First-principles data

| Compound | Space group | Functional | Theoretical band gap E_g [eV] |
|---|---|---|---|
| CoCa₄ | Pm-3m, #221 | LAK | 0.00 |